Simulation summary

hexagonal Au3YZn2 (#194) by r2SCAN => net spin moment 0.00 Bohr magnetons per atom
orthorhombic S2SeZr2(013) surface (#70) by r2SCAN => work function 3.88 eV